Simulation summary

AlN(0001) with 0.75 ML NH2 and 0.25 ML NH3 together capping every top Al atom, Br atom (no bond to the surface; accepting 3 H bonds from N) of reacted HBr (split into Br (with no bond to the surface) and H (on N)), coverage 1.00 per nm² / PBEsol ΔSCF on r2SCAN+rVV10 geometries (remark: not checked against measurements; the slab has an unscreened polarization field; other products may be lower) / core-level Br 3d5/2 binding-energy shift (relative to Br bonded to H in gaseous HBr): -6.04 eV